Q: What does r²SCAN give for ReGa₄ (Im-3m)?
A: The magnetic moment is 0.00 μB/atom.

Q: What does PBE give for Ac₄In₃ (I-43d)?
A: The computed band gap is 0.00 eV.

Q: What does the Bethe-Salpeter equation (on r²SCAN's bands) give for HfNCl (R-3m)?
A: The binding energy of the lowest singlet exciton by the Bethe-Salpeter equation is 0.515 eV and the height of the lowest singlet exciton above the lowest triplet is 43.8 meV.

Task: estimate the r²SCAN+rVV10 result for Zn(NH₃)CN₂ (Pna2₁).
Answer: formation energy -0.27 eV/atom

Q: What does HSE06 give for BaPdO₂ (Cmcm)?
A: The computed least direct gap is 2.49 eV.

Q: What does r²SCAN give for Th₃ScSi₆ (P6/mmm)?
A: The volume is 22.4 Å³/atom.

Task: estimate the r²SCAN result for niobium hemicarbide (P-3m1).
Answer: phonon-limited resistivity at 300 K along the best direction in r2SCAN 20.81 μΩ cm

Q: What does PBE with independent particles and HSE06's gap give for KLi₂As (Pmmn) (gap: HSE06, wavelength: 589, thickness: 500)?
A: The electronic permittivity by independent particles is 6.25.

Q: What does r²SCAN, from the optical spectrum give for Sr3CaPd (Pm-3m)?
A: The plasma energy of the free electrons is 3.03 eV.

Task: estimate the r²SCAN+rVV10 result for HfZrSe₃S₃ (Pm).
Answer: magnetic moment 0.00 μB/atom

Q: What does r²SCAN+rVV10 give for CsGeIBr₂ (Cmcm)?
A: The volume is 37.3 Å³/atom.

Task: estimate the HSE06 result for Ba₂MgPdH₆ (Fm-3m).
Answer: computed band gap 0.18 eV

Q: What does r²SCAN+rVV10 give for SrS₄O₁₃ (C2/c)?
A: The volume is 15.2 Å³/atom.

Q: What does HSE06 give for AgWO₃(OH)·H₂O (P2₁)?
A: The computed least direct gap is 3.08 eV.

Q: What does r²SCAN+rVV10 give for SiH₂ (Cmcm)?
A: The computed band gap is 3.35 eV.

Task: estimate the r²SCAN result for thallous triiodide (C2/m).
Answer: electronic permittivity 9.15